First-principles data

When Au3Cu on 6H-SiC(0001) is calculated with r2SCAN with HSE06 band edges (remark: this method failed its lab check), the electron barrier is 1.37 eV and the hole barrier is 1.54 eV.
When the cubic copper tantalum telluride (110)/cubic potassium bromide (110) heterojunction is calculated with r2SCAN+rVV10 with HSE06 band edges, the valence offset (film less substrate) is 2.59 eV and the conduction offset (film less substrate) is -1.29 eV.
When Ag(001) on SnO2(101) (rutile structure) is calculated with r2SCAN+rVV10 (remark: this method failed a lab check: a work of adhesion's change between two substrates), the work of separation is 1.37 J/m², the work of adhesion (at most twice the metal's surface energy) is 1.37 J/m² and the contact angle is 87 degrees.
We ran r2SCAN+rVV10 on cubic iridium(100) with a tetragonal lanthanum oxychloride (001) overlayer (remark: this method missed its lab check) and found that its static permittivity of the film along the normal is 10.5.